{"formula": "Na3Ta2NbO9", "sg": "P-3m1", "xc": "SevenNet-l3i5 (machine-learned potential)", "single-crystal elastic constant C44 [GPa]": 138.2}
{"formula": "ScNb3", "sg": "P2/m, No. 10", "case": "-1% [100] uniaxial strain", "xc": "PET-OMat-S (machine-learned potential)", "V/N [Å3/atom]": 19.2}
{"formula": "HfReS2Se2", "case": "atomically thin sheet, in the unit cell of MoReS2Se2", "xc": "PBE", "remark": "doubtful", "work function Φ [eV]": 5.58}
{"formula": "TlAlTe2", "sg": "I4/mcm, No. 140", "xc": "LDA", "single-crystal elastic constant C33 [GPa]": 78.46, "single-crystal elastic constant C44 [GPa]": 20.77, "Hill-averaged Poisson ratio": 0.263, "speed of sound (longitudinal, polycrystalline) [km s⁻¹]": 2.874, "S-wave velocity of the polycrystalline material [km s⁻¹]": 1.629, "θD from the mean sound velocity [K]": 175.0}
{"formula": "TiGe", "sg": "F-43m, No. 216", "case": "in the unit cell of SnGe", "xc": "PBEsol", "calculated band gap [eV]": 0.31}
{"formula": "GeBi2Sb2Te7", "sg": "P-3m1, No. 164", "case": "+1.5% [11-20] uniaxial strain", "xc": "LDA", "V/N [Å3/atom]": 31.2}
{"formula": "MgZnF4", "sg": "P-42_1m, No. 113", "case": "(001) plane strained biaxially by +1%", "xc": "PBE", "V/N [Å3/atom]": 11.9}
{"formula": "Ca6MgTl", "sg": "R-3m, No. 166", "xc": "r2SCAN", "N(E) within ~0.2 eV of EF [states/eV per atom]": 0.679}